First-principles data

polar-face nitrided SiO2/4H-SiC interface with a C adatom dangling bond over a second-layer C, backed by three Si, 0.5 Å into the amorphous SiO2 from interface 1, the Si face, (0001), of 4H-SiC against nitrided SiO2, total charge +1, reaction: C-H → bare C + H in a nearby bond by HISS (remark: one path at one site in one model; a route with other bond changes is lower; the bonds that change differ from those named; an end point may not be fully relaxed; more than one step, with one saddle converged; the same calculation in HSE06 missed its lab check) => energy barrier from the initial state to the transition state 2.74 eV